Computed values

With optB88-vdW, we obtain for a Ca substitutional on Y (CaY) (next to 2 Al and 6 Zn) in orthorhombic intermetallic Y$_{4}$Zn$_{3}$Al (space group Pmmm, no. 47) (1/16 substitution) (remark: doubtful: it includes the strain energy of another functional's geometry) a substitution energy E$_{sub}$ of 0.24 eV.

Calculations on a neutral missing B atom (VB) in trigonal YPd$_{3}$AuB (yttrium palladium gold boride) (space group P-31m, no. 162) (36 atoms per supercell) with r²SCAN yield a density of states within about 0.4 eV of the Fermi energy of 0.342 states/eV per atom.

Calculations on tetragonal Ba$_{2}$SrAlO (barium strontium aluminum oxide) (space group P4/mmm, no. 123) with r²SCAN yield an atomic volume of 31.1 Å^3/atom.

Calculations on an Ag substitutional on Au (AgAu) in orthorhombic intermetallic AuAl (space group Pnma, no. 62) (25% Ag-doped) with HSE (remark: doubtful: the cells may differ in a second way, such as a distortion that only some of them made, so their differences needn't come from the stated change) yield a density of states within about 0.4 eV of the Fermi energy of 0.184 states/eV per atom.